DFT results

vacuum-separated Hf$_{0.5}$Zr$_{0.5}$O$_{2}$ (011) slab containing 12 cation planes and constructed from the nonpolar orthorhombic structure (space group Pbcn), indexed on a 4.9 × 5.7 × 5.2 Å cell, Hf and Zr in alternate planes, bare
functional: r2SCAN+rVV10
remark: not checked against measurements
average bond length in cation layer 1 from the surface with the higher vacuum level: 2.015 angstrom
average bond length in cation layer 2 from the surface with the higher vacuum level: 2.066 angstrom
average bond length in cation layer 3 from the surface with the higher vacuum level: 2.094 angstrom
average bond length in cation layer 4 from the surface with the higher vacuum level: 2.086 angstrom
average bond length in cation layer 5 from the surface with the higher vacuum level: 2.086 angstrom
average bond length in cation layer 6 from the surface with the higher vacuum level: 2.089 angstrom

unsupported 8-cation-layer ZrO$_{2}$ (110) slab cleaved from the cubic Fm-3m phase, bare
functional: r2SCAN+rVV10
remark: not checked against measurements; the film left that phase as it relaxed, and what it became depends on the search
mean nearest-neighbor cation–anion distance in cation layer 1 from the surface (two-face average): 2.110 angstrom
mean nearest-neighbor cation–anion distance in cation layer 2 from the surface (two-face average): 2.144 angstrom
mean nearest-neighbor cation–anion distance in cation layer 3 from the surface (two-face average): 2.124 angstrom
mean nearest-neighbor cation–anion distance in cation layer 4 from the surface (two-face average): 2.155 angstrom

freestanding (100)-oriented tetragonal HfO$_{2}$ (P42/nmc) thin film with a thickness of 6 cation layers, indexed on a 3.6 × 3.6 × 5.2 Å cell, bare
functional: r2SCAN+rVV10
remark: not checked against measurements; the film left that phase as it relaxed, and what it became depends on the search
mean nearest-neighbor cation–anion distance in cation layer 1 from the surface (two-face average): 2.101 angstrom
mean nearest-neighbor cation–anion distance in cation layer 2 from the surface (two-face average): 2.124 angstrom
mean nearest-neighbor cation–anion distance in cation layer 3 from the surface (two-face average): 2.110 angstrom

substrate-free alpha-Al$_{2}$O$_{3}$ film (R$\bar{3}$c corundum) with (11$\bar{2}$0) orientation and 6 layers of cations, indexed on a 4.8 × 4.8 × 13.0 Å cell, with 1 × (O replaced by 2 F) on each face per 36 Å² cell
functional: r2SCAN+rVV10
remark: not checked against measurements
mean nearest-neighbor cation–anion distance in cation layer 1 from the surface (two-face average): 1.866 angstrom
mean nearest-neighbor cation–anion distance in cation layer 2 from the surface (two-face average): 1.897 angstrom
mean nearest-neighbor cation–anion distance in cation layer 3 from the surface (two-face average): 1.899 angstrom

free-standing SnO$_{2}$(110) thin film (rutile, P42/mnm, 4 cation layers), in-plane lattice relaxed, with areas as cut, bare
functional: r2SCAN+rVV10
remark: not checked against measurements
mean nearest-neighbor cation–anion distance in cation layer 1 from the surface (two-face average): 2.047 angstrom
mean nearest-neighbor cation–anion distance in cation layer 2 from the surface (two-face average): 2.059 angstrom